Computed values

[transition-state theory on r2SCAN+rVV10] hydroxylated α-cristobalite SiO2(101) (single silanols, 4.9 OH/nm²), reaction O-AsCl2* + H2O → O-AsCl(OH)* + HCl (co-reactant's ligand exchange; following O-H* + AsCl3 → O-AsCl2* + HCl; the grafted As is bonded to one O of the surface), simulation cell of area 1.63 nm² (remark: this method missed its lab check on barriers; a higher saddle may lie on the way; the products lie above the transition state): log10 of the rate constant of crossing the barrier in s⁻¹ (from the adsorbed state, 300 °C) = 4.4, log10 of the rate constant of crossing the barrier in s⁻¹ (from the adsorbed state, 400 °C) = 5.5
[harmonic transition-state theory on optB88-vdW//rev-vdW-DF2] the reaction CH3CH2OH* → CH3CHOH* + H* on Ir(111) precovered with 1.9 hfac per nm², 1.61 nm² cell, hfac: hexafluoroacetylacetonate (remark: the same calculation in rev-vdW-DF2 missed its lab check on clean surfaces' barriers; the barrier may be too high, as the path starts above the reactants' lowest state; any barrier to entering the layer is left out): log10 of the reaction probability per collision from the gas (300 °C, if the layer doesn't block it) = -2.5
[r²SCAN] Pbcn HfO2 with 1.56% of the O sites vacant (uncompensated), in its most stable orientation for a coherent match to the (001) plane of the polar polymorph under 0% biaxial strain, Hf32O63 supercell (remark: not checked against measurements): shortest edge of the pseudocubic cell = 5.029 Å, middle edge of the pseudocubic cell = 5.244 Å, longest edge of the pseudocubic cell = 5.628 Å
[rev-vdW-DF2] adsorbed SiH3CH3 on Si-terminated TaSi2(10-12) carrying 6.5 pre-adsorbed I per nm², A = 1.53 nm² (remark: a rough estimate, and no saddle; the path's top lies elsewhere): energy to press the molecule through the layer, relative to the gas = 1.26 eV